Within DFT-PBEsol, a (11-20) slab of AuGa [#194] (5.8 Å thick layer) is found to have a γ_surf of 0.90 J m⁻².